First-principles data

At the r2SCAN level, Ag2AuBa6Rh in No. 14 shows a closest Ba–Rh contact distance of 3.03 Å, a closest Ba–Au contact distance of 3.24 Å and a closest Ba–Ag contact distance of 3.44 Å.